{"compound": "rhombohedral In2PAs(11-20)", "space_group": "R-3m, No. 166", "system": "3.9 Å thick film", "method": "DFT-PBE", "remark": "doubtful: it includes the strain energy of another functional's geometry", "surface energy [J/m2]": 0.39}
{"compound": "orthorhombic MoW5(010)", "space_group": "Cmmm, No. 65", "system": "6.7 Å thick film", "method": "MACE-MPA-0 (machine-learned potential)", "surface energy [J/m2]": 3.20}